hexagonal BN, boron-site vacancy (V_B), at the measured lattice, charge 0, spin 1/2, about C2v symmetry, nucleus: N with 3 B at 1.44 to 1.45 Å, 2.38 Å from the atom with the most spin, mean of 4 alike by PBEsol on HSE06 geometries (remark: may be spin-contaminated; the sign means little, as η is near 1) => quadrupole coupling eQVzz/h of ¹⁴N -0.20 MHz
wurtzite AlN (P6₃mc), titanium-magnesium pair (Ti_Al–Mg_Al), charge +1, spin 1/2, about Cs symmetry, nucleus: N with 4 Al at 1.89 to 1.90 Å, 2.91 Å from the atom with the most spin by r2SCAN on HSE06 geometries => quadrupole coupling eQVzz/h of ¹⁴N 0.42 MHz, net spin on the atom (in its Voronoi cell) 0.065 electrons
wurtzite GaN, platinum atom occupying a gallium lattice site (Pt_Ga), charge +2, spin 1/2, about Cs symmetry, nucleus: N with 3 Ga at 1.97 to 2.02 Å and 1 Pt at 1.98 Å, 1.98 Å from the atom with the most spin, mean of 2 alike by r2SCAN on HSE06 geometries => quadrupole coupling eQVzz/h of ¹⁴N 2.14 MHz, net spin on the atom (in its Voronoi cell) 0.182 electrons
4H-SiC (P63mc), S on C's site next to interstitial N, 4H polytype, charge 0, spin 1/2, on the hexagonal site of C, about C1 symmetry, nucleus: N with 1 S at 1.59 Å and 2 Si at 1.71 to 1.73 Å, part of the defect, 3.07 Å from the atom with the most spin by HSE06 (remark: this charge is never the stable one; the sign means little, as η is near 1) => quadrupole coupling eQVzz/h of ¹⁴N 3.40 MHz, field-gradient asymmetry η 0.94
zinc-blende GaP (F-43m), N on P's site next to a vacancy of Ga, charge -2, spin 1/2, about C1 symmetry, nucleus: N with 3 Ga at 1.91 Å, part of the defect, 4.11 Å from the atom with the most spin by r2SCAN on HSE06 geometries => quadrupole coupling eQVzz/h of ¹⁴N -3.41 MHz, net spin on the atom (in its Voronoi cell) 0.003 electrons
beta-N₄Si₃, germanium-carbon pair (Ge_Si–C_Si), charge +1, spin 1/2, about C1 symmetry, nucleus: N with 3 Si at 1.74 to 1.75 Å, 2.79 Å from the atom with the most spin by r2SCAN on HSE06 geometries => quadrupole coupling eQVzz/h of ¹⁴N -1.82 MHz, net spin on the atom (in its Voronoi cell) 0.070 electrons
HfO₂ (Pca2₁), nitrogen-nitrogen pair (N_O–N_O), charge +1, spin 1/2, on the O site with 3 Hf at a mean 2.10 Å and the O site with 3 Hf at a mean 2.10 Å, about C1 symmetry, nucleus: N with 1 N at 1.37 Å and 2 Hf at 2.05 to 2.16 Å, part of the defect and with the most spin by r2SCAN on HSE06 geometries (remark: the electron may be partly the host's own) => quadrupole coupling eQVzz/h of ¹⁴N -4.59 MHz, net spin on the atom (in its Voronoi cell) 0.561 electrons
ordered Hf₀.₅Zr₀.₅O₂ (Pc), nitrogen-fluorine pair (N_O–F_O), polar orthorhombic phase, Hf and Zr in alternate (001) planes, charge -1, spin 1/2, on the O site with 1 Hf and 2 Zr at a mean 2.11 Å and the O site with 2 Hf and 2 Zr at a mean 2.19 Å, about C1 symmetry, nucleus: N with 2 Zr at 2.09 to 2.21 Å and 2 Hf at 2.11 to 2.17 Å, part of the defect, 4.65 Å from the atom with the most spin by r2SCAN on HSE06 geometries => quadrupole coupling eQVzz/h of ¹⁴N 0.67 MHz, net spin on the atom (in its Voronoi cell) 0.000 electrons
sinoite (N₂OSi₂), oxygen-nitrogen pair (O_N–N_O), charge +1, spin 1/2, about C1 symmetry, nucleus: N with 3 Si at 1.69 to 1.74 Å, 2.78 Å from the atom with the most spin by r2SCAN on HSE06 geometries => quadrupole coupling eQVzz/h of ¹⁴N -1.90 MHz, net spin on the atom (in its Voronoi cell) 0.038 electrons